DFT results

| compound | system | theory | remark | result |
|---|---|---|---|---|
| amorphous indium gallium zinc oxide with an atomic ratio of In:Ga:Zn = 3:1:2 | O atom (neighbours In at 2.05 Å (which has 5 O), In at 2.08 Å (5 O), In at 2.31 Å (6 O), In at 2.56 Å (6 O)), sample 3, generated by quenching, no defect introduced, smeared by 1 eV, energy axis anchored to the peak position measured for ZnO | r²SCAN with a full core hole | not checked against measurements; a learned potential made the glass | peak cross-section of the O K-edge absorption (1st of 3 peaks) 1.35 Mb; peak cross-section of the O K-edge absorption (2nd of 3 peaks) 0.68 Mb; peak cross-section of the O K-edge absorption (3rd of 3 peaks) 0.41 Mb |
| amorphous indium-zinc oxide (1:1 In:Zn) | O atom (neighbours Zn at 1.92 Å (which has 4 O), In at 2.15 Å (5 O), In at 2.39 Å (6 O), In at 2.41 Å (6 O)), sample 4, generated by quenching, no defect introduced, smeared by 1 eV, energy axis anchored to the peak position measured for ZnO | r²SCAN with half a core hole | not checked against measurements; a learned potential made the glass | peak cross-section of the O K-edge absorption (1st of 3 peaks) 1.12 Mb; peak cross-section of the O K-edge absorption (2nd of 3 peaks) 0.84 Mb; peak cross-section of the O K-edge absorption (3rd of 3 peaks) 0.87 Mb |
| amorphous indium gallium zinc oxide with an atomic ratio of In:Ga:Zn = 5:1:6 | O atom (neighbours In at 2.09 Å (which has 4 O), In at 2.15 Å (5 O), In at 2.21 Å (5 O), In at 2.44 Å (6 O); 1.77 Å from the defect) at an O vacancy (charge +2; the missing O was bonded to 4 In; nearest metals In at 1.7 Å, In at 2.1 Å, In at 2.3 Å, In at 2.5 Å and Zn at 3.2 Å), broadening of 1 eV, energy axis shifted so the ZnO peak matches experiment | r²SCAN with half a core hole | not checked against measurements; a learned potential made the glass; includes a lasting rearrangement of the glass | peak cross-section of the O K-edge absorption (1st of 4 peaks) 1.31 Mb; peak cross-section of the O K-edge absorption (2nd of 4 peaks) 0.68 Mb; peak cross-section of the O K-edge absorption (3rd of 4 peaks) 0.64 Mb; peak cross-section of the O K-edge absorption (4th of 4 peaks) 0.53 Mb |
| amorphous phase of InGaZnO4 (270 K/ps quench) | O atom (of a hydroxyl; neighbours Ga at 1.85 Å (which has 4 O), In at 2.21 Å (5 O); H at 0.967 Å; 0.97 Å from the defect) at interstitial H (charge +1; as a hydroxyl; nearest metals Ga at 2.5 Å, In at 2.7 Å, Zn at 3.0 Å, In at 3.2 Å and Ga at 3.6 Å), broadening of 1 eV, energy axis shifted so the ZnO peak matches experiment | r²SCAN with half a core hole | not checked against measurements; a learned potential made the glass | peak cross-section of the O K-edge absorption (1st of 3 peaks) 0.97 Mb; peak cross-section of the O K-edge absorption (2nd of 3 peaks) 1.22 Mb; peak cross-section of the O K-edge absorption (3rd of 3 peaks) 1.23 Mb |
| amorphous indium gallium zinc oxide with an atomic ratio of In:Ga:Zn = 5:1:3 | O atom (neighbours Zn at 1.92 Å (which has 4 O), Ga at 1.94 Å (5 O), In at 2.19 Å (5 O), In at 2.35 Å (6 O); 3.21 Å from the defect) at an O vacancy (charge +2; the missing O was bonded to 1 Ga and 2 Zn; nearest metals Zn at 2.4 Å, Ga at 2.5 Å, Zn at 2.7 Å, Zn at 3.0 Å and Zn at 3.4 Å), broadening of 1 eV, energy axis shifted so the ZnO peak matches experiment | r²SCAN with a full core hole | not checked against measurements; a learned potential made the glass; includes a lasting rearrangement of the glass | peak cross-section of the O K-edge absorption (1st of 3 peaks) 1.00 Mb; peak cross-section of the O K-edge absorption (2nd of 3 peaks) 0.76 Mb; peak cross-section of the O K-edge absorption (3rd of 3 peaks) 0.76 Mb |
| amorphous indium gallium zinc oxide with an atomic ratio of In:Ga:Zn = 2:1:1 | O atom (neighbours Zn at 1.90 Å (which has 4 O), Ga at 1.97 Å (5 O), In at 2.05 Å (6 O)), sample 3, generated by quenching, no defect introduced, smeared by 1 eV, energy axis anchored to the peak position measured for ZnO | r²SCAN with a full core hole | not checked against measurements; a learned potential made the glass | peak cross-section of the O K-edge absorption (1st of 4 peaks) 0.92 Mb; peak cross-section of the O K-edge absorption (2nd of 4 peaks) 0.65 Mb; peak cross-section of the O K-edge absorption (3rd of 4 peaks) 0.61 Mb; peak cross-section of the O K-edge absorption (4th of 4 peaks) 0.60 Mb |
| amorphous indium gallium zinc oxide with an atomic ratio of In:Ga:Zn = 1:3:6 | O atom (neighbours Ga at 1.89 Å (which has 5 O), Zn at 1.98 Å (4 O), In at 2.11 Å (6 O), Zn at 2.48 Å (6 O)), sample 4, generated by quenching, no defect introduced, smeared by 1 eV, energy axis anchored to the peak position measured for ZnO | r²SCAN with a full core hole | not checked against measurements; a learned potential made the glass | peak cross-section of the O K-edge absorption (1st of 3 peaks) 1.22 Mb; peak cross-section of the O K-edge absorption (2nd of 3 peaks) 0.97 Mb; peak cross-section of the O K-edge absorption (3rd of 3 peaks) 0.54 Mb |
| amorphous indium-gallium oxide (1:1 In:Ga) | O atom (neighbours Ga at 1.95 Å (which has 5 O), In at 2.11 Å (6 O), In at 2.16 Å (6 O)), sample 4, generated by quenching, no defect introduced, smeared by 1 eV, energy axis anchored to the peak position measured for ZnO | r²SCAN with half a core hole | not checked against measurements; a learned potential made the glass | peak cross-section of the O K-edge absorption (1st of 2 peaks) 1.06 Mb; peak cross-section of the O K-edge absorption (2nd of 2 peaks) 1.05 Mb |